DFT results

Calculations on the scission of the Si-N bond of Si(NH2)3-NH2 (a Si3N4 model cluster) by OH⁻ in aqueous solution (4 further explicit waters, etchant at 1 mol/L, associative path) with r2SCAN-D4/SMD//B3LYP-D4 (remark: this method missed its lab check; in ωB97M-V/SMD it lies below a neighboring minimum, so is no barrier from that side) yield a Gibbs energy of the second transition state relative to the separated reactants (H transfer, 25 °C) of 22.6 kJ/mol.